DFT results

As on Al's site near the interface of Al2O3 on cation-terminated In0.5Ga0.5As(001) (1.5 Å into the amorphous Al2O3 from interface 1, the upper cation-terminated (001) face of In0.5Ga0.5As against Al2O3, at a site bonded to 4 O) was studied in DFT (r2SCAN) (remark: one site in one model; one charge is only metastable; includes a wider rearrangement of the stack; not converged with the cell's size; the same calculation in HSE06 missed its lab check), where its transition level above valence band of In0.5Ga0.5As (0/-2) equals 1.26 eV and its transition level above valence band of In0.5Ga0.5As (-1/-2) equals 1.28 eV.